crystal, space group, system, method, DOS near EF (about ±0.2 eV) [states/eV per atom]
Ta4W(100) surface, I4/m, thickness t = 7.3 Å, LDA, 0.989
NbO2(100) surface, P-1, thickness t = 8.3 Å, r2SCAN, 0.310